DFT results

Q: What does HSE06 give for Ca₃ZnTaNbO₉ (P3m1, #156)?
A: The ΔHf is -2.82 eV per atom.

Task: estimate the PET-MAD-S 1.6 (machine-learned potential) result for In₄Al₂P₃As₃ (P3m1, #156).
Answer: ΔHf -0.43 eV per atom